r2SCAN (on a learned potential's structures, which DFT didn't relax again where its forces were small, with any size correction from that potential's own relaxations) run on pyrochlore silver metaantimonate, ion: Ag, by: interstitial, directions: 1 finished: migration barrier for interstitial Ag along the easiest path = 0.08 eV